- Cs6AgAu3I2 (space group I4mm): DFT (PBEsol) hole eff. mass (directional harmonic avg.) 0.331 mₑ, Hill shear modulus 7.59 GPa, Young's modulus (Voigt–Reuss–Hill average) 19.03 GPa, highest Gamma-point phonon wavenumber of the calculated cell 78.87 cm⁻¹, ΔH_mix relative to Cs3Au2I (P4/mmm) and Cs3Ag2I (P4/mmm) 1.230 meV atom⁻¹, isotropic Poisson ratio (VRH) 0.253
- GaAl6P4As3 (space group R3m), -2% (11-20) biaxial strain: DFT (r2SCAN) average volume per atom 20.9 Å³/atom
- Mg2CdZnO4 (space group P-42m): hybrid DFT (HSE06) calculated minimum direct band gap 3.008 eV
- Sc3Ir3Co3AlIn2 (space group Imm2): DFT (r2SCAN) average distance d_avg from In to the 8 nearest atoms 2.742 Å